Calculated properties

Ta4Mo2Fe7 intermetallic (space group R-3m) (double counting: fixed, bands: pbesol, kelvin: 600) was studied in PBEsol+DMFT at 600 K with a fixed double counting, paramagnetic, where its paramagnetic DMFT band gap equals 0.0 eV, its ratio of the DMFT effective mass to the band mass equals 1.86, its Sommerfeld coefficient γ per formula unit from DMFT equals 101.4 mJ/(mol K²), its largest long-lived local moment along one axis in paramagnetic DMFT equals 0.81 Bohr magnetons and its largest single-axis instantaneous local moment from dynamical mean-field theory equals 2.00 Bohr magnetons. A (32-51)-oriented surface of Th3Sb3As (space group R3c) was studied in r²SCAN+rVV10, where its specific surface energy equals 1.2 J/m^2. Experiment gives SrF2 (Fm-3m) an ionisation energy of 10.96 eV (printed as work function, Fermi energy plus half the gap). A (011)-oriented surface of strontium fluoride SrF2 (space group Pnma) was studied in r2SCAN meta-GGA, where its ionization potential (IP) equals 8.0 eV. Within r²SCAN+rVV10, a (100)-oriented surface of Th3P4-type Th3As4 is found to have a specific surface energy of 1.4 J/m^2. Within r²SCAN+rVV10, Mg3SbO (space group Pm-3m) is found to have a modulus of elasticity in shear of 22.8 GPa and a modulus of elasticity of 62 GPa. Within r²SCAN+rVV10, GeSb2O7 (space group C2/c) is found to have an enthalpy of formation of -1.6 eV per atom. Within BEEF-vdW against the same mixture relaxed again, the calcium cobalt iron nitride Ca2CoFe2N3 (space group C2/c) (compare: mixture) is found to have a BEEF-vdW decomposition energy ΔE_d (compound minus competing-phase mixture) of -8 meV/atom. Within r2SCAN meta-GGA, a (001)-oriented surface of MnFe2Ru intermetallic (space group P4/mmm) is found to have a specific surface energy of 2.5 J/m^2. Within r²SCAN+rVV10, Cu3SF (space group Pbcm) is found to have a density of 6.09 g/cm3, an E_compound − E_competing phases of 40 meV/atom and an E_coh of 3.92 eV per atom. FeB-type YPt was studied in r2SCAN meta-GGA, where its density equals 10.69 g/cm3, its E_compound − E_competing phases equals -95 meV/atom, its E_coh equals 6.25 eV per atom and its total DOS at the Fermi energy equals 0.57 per eV per atom. Within r²SCAN+rVV10, LaBiRuO5 (space group C2/m) is found to have a cell volume per atom of 14 A^3/atom. A (001)-oriented surface of cesium bismuth manganese telluride CsBiMn4Te3 (space group Amm2) was studied in r2SCAN meta-GGA, where its specific surface energy equals 0.1 J/m^2. Within r2SCAN meta-GGA, Ti4Ta7Mn (space group P4/mmm) is found to have a bulk modulus of 150 GPa. LaGa2P3 (space group P21/m) was studied in r²SCAN+rVV10, where its net magnetization equals 0.0 μB per atom. Within r²SCAN+U+rVV10, the cobalt thorium chloride CoThCl6 (space group Pnna) is found to have a cell volume per atom of 31 A^3/atom. Ni9Se2S4 (space group P321) was studied in r2SCAN meta-GGA, where its net magnetization equals 0.0 μB per atom. Within HSE06 hybrid DFT, the scandium aluminum oxide Sc3Al5O12 (space group Ia-3d) is found to have a theoretical electronic band gap of 5.8 eV. Within r2SCAN meta-GGA, the scandium iridium boride Sc6Ir2B (space group Fm-3m) is found to have a cell volume per atom of 19 A^3/atom. Within r2SCAN meta-GGA, the indium molybdenum nitride InMo3N5 (space group P63/mmc) is found to have a density of 7.90 g/cm3, an E_compound − E_competing phases of 53 meV/atom, an E_coh of 5.21 eV per atom and a total DOS at the Fermi energy of 0.19 per eV per atom. ZrTaMn3Ni intermetallic (space group R3m) was studied in r2SCAN meta-GGA, where its bulk modulus equals 133 GPa. A (211)-oriented surface of ordered V3In0.5Ga0.5 (space group Pm-3) was studied in r2SCAN meta-GGA, where its specific surface energy equals 2.1 J/m^2. Within r²SCAN+U, the magnesium nickel cobalt oxide MgNiCo3O8 (space group R-3m) is found to have a bulk modulus of 111 GPa. Within r2SCAN meta-GGA, the copper zirconium oxide CuZr2O5 (space group C2) is found to have an enthalpy of formation of -2.9 eV per atom. Within r2SCAN meta-GGA, the titanium cobalt boride TiCoB (space group Pnma) is found to have an enthalpy of formation of -0.6 eV per atom.